Calculated properties

fluorite-type scandium(II) hydride (Fm$\bar{3}$m) | anisotropic Eliashberg theory in r2SCAN | superconducting temperature by anisotropic Eliashberg theory in r2SCAN 0.0 K